Simulation summary

## Cs2Ga6Ge3Te14 (P-3m1)
r²SCAN+rVV10 results
energy separation between the two highest valence bands: 0.51 eV

## Al2O3 (C2/c)
r2SCAN meta-GGA results
energy separation between the two highest valence bands: 0.08 eV

## RbTlSe2 (I4/mcm)
r²SCAN+rVV10 results
energy separation between the two highest valence bands: 0.00 eV

## Ba2CaPd3O6 (Fmmm)
r2SCAN meta-GGA results
energy separation between the two highest valence bands: 0.13 eV

## spinel MgAl2S4
r2SCAN meta-GGA results
energy separation between the two highest valence bands: 0.00 eV

## HfAt2O7 (Cmcm)
r2SCAN meta-GGA results
energy separation between the two highest valence bands: 0.00 eV

## C10H21Cl2N3OPt (P-1)
r²SCAN+rVV10 results
energy separation between the two highest valence bands: 0.00 eV

## CsPrMo2O8 (Pccm)
r2SCAN meta-GGA results
energy separation between the two highest valence bands: 0.00 eV

## SiBCNH3Cl5 (P21/m)
r²SCAN+rVV10 results
energy separation between the two highest valence bands: 0.01 eV

## C9H16B9CoP2 (P-1)
r²SCAN+rVV10 results
energy separation between the two highest valence bands: 0.17 eV

## C4HCl2NO2 (P21/c)
r²SCAN+rVV10 results
energy separation between the two highest valence bands: 0.03 eV

## NaCa2SbCl8 (P2/m)
r²SCAN+rVV10 results
energy separation between the two highest valence bands: 0.80 eV

## Ca2CeHfAs4 (P2/m)
r2SCAN meta-GGA results
energy separation between the two highest valence bands: 0.00 eV

## MgSb2Se4 (C2/m)
r²SCAN+rVV10 results
energy separation between the two highest valence bands: 0.36 eV

## AgScF4 (P21/c)
r2SCAN meta-GGA results
energy separation between the two highest valence bands: 0.20 eV

## RaCeO3 (Imma)
r2SCAN meta-GGA results
energy separation between the two highest valence bands: 0.00 eV